| compound | space group | system | method | remark | Li 1s core-level binding energy shift relative to substitutional Li on the Zn site in charge state -1 [eV] |
|---|---|---|---|---|---|
| zinc-blende ZnSe | F-43m | Li on Zn's site next to a vacancy of Zn, charge -1, atom: Li with 4 Se at 2.44 to 3.13 Å, part of the defect | PBEsol ΔSCF on r²SCAN geometries | such values missed their lab check, which had only other elements | 0.85 |